DFT results

trigonal LaAg3Sb2 in #164 by hybrid DFT (HSE06) → theoretical E_LUMO − E_HOMO 0.119 eV
K2LiAg3V2O8 in P-4 by DFT (PBEsol) → ΔEf -1.7 eV atom⁻¹
Ag2MnCr2S6 in C2/m, (010) surface, 15.4 Å film by DFT (r2SCAN) → ionisation energy 5.5 eV
trigonal Hf6FeSe2 in #157, substitutional Cl on the Se site, 1 of 6 replaced by DFT (r2SCAN) → cell length a 7.480 angstrom, unit-cell parameter c 3.448 angstrom, ⟨dNN⟩ (dopant site, 9-fold coordination) 2.883 angstrom, change in average atomic volume -0.202 %
HfZrNi4Cu6 in Immm by MACE-MPA-0 (machine-learned potential) → V/N 13 Å3/atom
InSe in Pmmn, Pb substituting for In (6-fold site), 1 in 12 by DFT (r2SCAN) → near-Fermi-level density of states (DOS, window half-width ≈ 0.4 eV) 0.151 states/eV per atom
triclinic Ta2WSnS8 in #1, substitutional P on the S site (site 4 of 8), 1 of 16 replaced by SOGGA11 (remark: doubtful: it includes the strain energy of another functional's geometry) → ΔE_sub 0.8 eV
Pb2SnBr6 in R-3m, neutral Pb-on-Br antisite (site 2 of 3), 36-atom cell by hybrid DFT (HSE06) → theoretical max. energy gap near EF 1.004 eV, theoretical E_LUMO − E_HOMO 0.943 eV, net spin magnetic moment per cell 3 Bohr magnetons, largest local spin magnetic moment μ_spin 1.037 Bohr magnetons
RhPt4Al5 in P4/m, (110) surface, 19.1 Å film by hybrid DFT (HSE06) (remark: doubtful: it includes the strain energy of another functional's geometry) → surface energy 1.7 J/m^2
tetragonal BaAg2In2 in #129, (100) surface, 9.5 Å slab by vdW-DF3-opt1 → near-Fermi-level density of states (DOS, window half-width ≈ 0.2 eV) 0.780 states/eV per atom
MgSc3Zn, (010)-oriented slab, ~10 Å slab cut parallel to {001} of the tetragonal parent structure, with Li occupying the outermost Sc sites by DFT (r2SCAN) → theoretical band-gap energy 0.0 eV
trigonal AlGeS3 in #162 by rev-vdW-DF2 → optical absorption threshold at 10 per micron 2.327 eV, reflectance at 589 nm 30.47 %, refractive index at 589 nm 3.451, imaginary refractive index (589 nm) 0.200, refractive index at 193 nm 2.307, imaginary refractive index (193 nm) 2.163
tetragonal Sr2CaPd4In3 in #115, neutral In vacancy (5-fold site), 30-atom host supercell by OFR2 → near-Fermi-level density of states (DOS, window half-width ≈ 0.4 eV) 0.519 states/eV per atom
orthorhombic LaBi2Sb2 in #63, (010) surface, 13.7 Å slab by hybrid DFT (HSE06) → work function Φ 4.1 eV
hexagonal Zr4ZnN3 in #194, substitutional Mg on the Zn site, 1 of 6 replaced by hybrid DFT (HSE06) → near-Fermi-level density of states (DOS, window half-width ≈ 0.4 eV) 0.307 states/eV per atom
tetragonal Sc5IrZn4 in #123 by DFT (PBEsol) → near-Fermi-level density of states (DOS, window half-width ≈ 0.4 eV) 0.739 states/eV per atom
PtCdAg3 in Cm by SOGGA (remark: doubtful: it includes the strain energy of another functional's geometry) → ΔEf -0.1 eV atom⁻¹
trigonal NiSiP2 in #156, (11-20) surface, 8.6 Å slab by DFT (PBEsol) → near-Fermi-level density of states (DOS, window half-width ≈ 0.2 eV) 0.405 states/eV per atom
orthorhombic ordered Sn0.25Si0.25Ge0.5 in #26, neutral Ge antisite on the Si site, 32-atom supercell, elemental reference states by DFT (PBEsol) (remark: doubtful: it includes the strain energy of another functional's geometry) → defect formation energy 0.0 eV
Rb2MgFeH6 in P-3m1, neutral Fe interstitial, 60-atom cell by DFT (PBEsol) (remark: doubtful: the moment doesn't fit the electron count, so bands are partly filled on this k-mesh) → net spin magnetic moment per cell 3.142 Bohr magnetons, largest local spin magnetic moment μ_spin 2.133 Bohr magnetons
tetragonal Ca3Cu2 in #127 by r²SCAN-L → near-Fermi-level density of states (DOS, window half-width ≈ 0.4 eV) 0.677 states/eV per atom
Ti4C2SbP in P-6m2, (11-20) surface, 6.3 Å film by DFT (PBEsol) → near-Fermi-level density of states (DOS, window half-width ≈ 0.2 eV) 0.564 states/eV per atom
InSe2, neutral Se vacancy (next to 3 In) in a sheet, 24-site supercell, μ_In at the In-rich limit by r²SCAN+D3(BJ)-ATM → defect formation energy 1.4 eV
orthorhombic TiHf2NbO8 in #65, neutral Li in an interstitial position, 24-atom supercell, elemental reference states by hybrid DFT (HSE06) (remark: doubtful: it includes the strain energy of another functional's geometry) → defect formation energy 0.2 eV